compound, case, method, remark, result
aqueous cleavage of the Si-O bond of Si(OH)2-O in the ring Si(OH)2O(SiH2O)3 (a cluster model of SiO2) by H3PO4, "3 additional explicit water molecules, 1 M etchant, associative mechanism", PBE0-D3(BJ)/SMD//B3LYP-D4, "this method missed its lab check; in ωB97M-V/SMD it lies below a neighboring minimum, so is no barrier from that side", Gibbs free energy of TS3 (Si-O bond cleavage) relative to the separated reactants at 25 °C 65.5 kJ mol⁻¹
attack of F⁻ in water that cleaves the Si–N bond at the Si(NH2)-NH corner of a Si4(NH)6 cage (a model of silicon nitride with the other corners H-capped), "3 additional explicit water molecules, 1 M etchant, associative mechanism", r2SCAN-D4/SMD//B3LYP-D4, "this method missed its lab check; in ωB97M-V/SMD it lies below a neighboring minimum, so is no barrier from that side", Gibbs free energy of TS3 (Si-N bond cleavage) relative to the separated reactants at 25 °C 29.8 kJ mol⁻¹
OH⁻-mediated Si–N bond breaking in the Si(NH2)2(OH)-NHSiH3 cluster model of silicon nitride in water, "3 additional explicit water molecules, 1 M etchant, associative mechanism", LC-ωPBE-D3(BJ)/SMD//B3LYP-D4, "this method missed its lab check; in ωB97M-V/SMD it lies below a neighboring minimum, so is no barrier from that side", Gibbs free energy of TS3 (Si-N bond cleavage) relative to the separated reactants at 25 °C 59.2 kJ mol⁻¹
HF2⁻-mediated Si–N bond breaking in the SiF3-NHSiH3 cluster model of silicon nitride in water, "no further explicit waters, etchant at 1 mol/L, associative path", ωB97M-V/SMD//B3LYP-D4, "this method missed its lab check; no saddle was found, so a constrained structure stands in for it; with so few waters the separated reactants lie too high, so the etchant seems too reactive", Gibbs free energy of TS3 (Si-N bond cleavage) relative to the separated reactants at 25 °C -70.1 kJ mol⁻¹
hydrolytic Si–N scission mediated by aqueous H3PO4 in a Si(NH2)3-N(SiH3)2 cluster representing silicon nitride, "3 additional explicit water molecules, 1 M etchant, associative mechanism", ωB97M-V/SMD//B3LYP-D4, "this method missed its lab check; in ωB97M-V/SMD it lies below a neighboring minimum, so is no barrier from that side", Gibbs free energy change at 25 °C from the isolated reactants to the third transition state (transfer of hydrogen) -45.8 kJ mol⁻¹
water attack on cluster-modeled GeO2 (Ge(OH)F2-OGe(OH)3) with Ge-O bond rupture in aqueous solution, "associative route in pure H₂O, 3 explicit waters in addition to the reactants", ωB97M-V/C-PCM//B3LYP-D4, "this method missed its lab check; in ωB97M-V/SMD it lies below a neighboring minimum, so is no barrier from that side", "Gibbs free energy change at 25 °C from the isolated reactants to the third transition state (transfer of hydrogen) 2.7 kJ mol⁻¹; G_rel of the 4th TS (H transfer, 25 °C, zero at separated reactants) 9.0 kJ mol⁻¹"
aqueous cleavage of the Si-O bond of Si(OH)2(O⁻)-OSiH3 (a cluster model of SiO2 in an alkali) by HF with H3O⁺, "extra explicit H2O: 3, etchant: 1 mol/L, preassociated, mechanism: associative", PBE0-D3(BJ)/SMD//B3LYP-D4, "this method missed its lab check; in ωB97M-V/SMD it lies below a neighboring minimum, so is no barrier from that side", Gibbs free energy of TS3 (Si-O bond cleavage) relative to the separated reactants at 25 °C -49.5 kJ mol⁻¹
cleavage of the Si–N bond of the silicon nitride cluster model Si(NHSiH3)2(OH)-NHSiH3 by H2SO4 in aqueous solution, "extra explicit H2O: 3, etchant: 1 mol/L, preassociated, mechanism: associative", r2SCAN-D4/SMD//B3LYP-D4, this method missed its lab check, Gibbs free energy of TS3 (Si-N bond cleavage) relative to the separated reactants at 25 °C 11.6 kJ mol⁻¹; free energy of the product complex with respect to the isolated reactants at 25 °C -41.0 kJ mol⁻¹